Calculated properties

Within HSE06, Ti3AlB [Pm-3m] is found to have a density of states N(E) averaged over approximately EF ± 0.2 eV of 0.419 states/eV per atom. Within r2SCAN+rVV10, Ti4PdHg [P4/mmm] (on the lattice of Zr4PdHg) is found to have a density of states N(E) averaged over approximately EF ± 0.2 eV of 0.957 states/eV per atom.